First-principles data

| formula | space group | method | remark | mixing energy relative to LiNbO₃ and LiTaO₃ in the C2/m structure [meV per atom] |
|---|---|---|---|---|
| Li2TaNbO6 | C2 | LAK | doubtful: it includes the strain energy of another functional's geometry | 0.545 |